DFT results

the reactant complex of the gas-phase protolysis Ti(NH2)2F2 + NH3 → Ti(NH2)3F + HF, singlet
functional: ωB97X-D3(BJ)
interatomic distance R(Ti-F) for the bond cleaved during the reaction: 1.82 Å
Mayer bond index of the Ti-F bond that the reaction cleaves: 0.85
interatomic distance R(H-N) for the bond cleaved during the reaction: 1.01 Å
Mayer bond index of the H-N bond that the reaction cleaves: 0.96
Ti–N separation for the bond created by the reaction: 2.25 Å
Ti–N Mayer BO (bond made in the reaction): 0.41